Compound	System	Theory	Remark	Result
a 5-atom Sb cluster on Rh(111)	lowest form found, unreacted with the surface	DFT-PBEsol	the same calculation in r2SCAN+rVV10 missed its lab check	Eb = [n E_adatom/slab − E_cluster/slab − (n − 1) E_slab]/n -0.05 eV; detachment energy of one atom to an isolated adatom -0.12 eV; average energy per atom needed to remove all atoms of the cluster from the surface to vacuum as free atoms 4.95 eV; dissociation energy into adsorbed 3-atom and 2-atom clusters -0.26 eV
2-atom Mg cluster on the bare MgO(100) surface	best structure from the search, no reaction with the substrate	HSE06+D3(BJ)//r2SCAN+rVV10	the same calculation in r2SCAN+rVV10 missed its lab check	Eb = [n E_adatom/slab − E_cluster/slab − (n − 1) E_slab]/n 0.02 eV; detachment energy of one atom to an isolated adatom 0.04 eV; average energy per atom needed to remove all atoms of the cluster from the surface to vacuum as free atoms 0.65 eV